According to HSE03+SOC, InAg (space group P4/nmm, no. 129) has a calculated bandgap energy of 0.00 eV.

According to DFT-r2SCAN, CuAuRb2Se2 (space group C2/m, no. 12) has an a-axis length of 15.28 Å, a b lattice parameter of 5.126 Å, a lattice constant c of 5.261 Å, a theoretical density of 4.750 g cm⁻³, an avg. NN distance rNN of 2.706 Å and a conventional unit cell angle β of 91.12 degrees.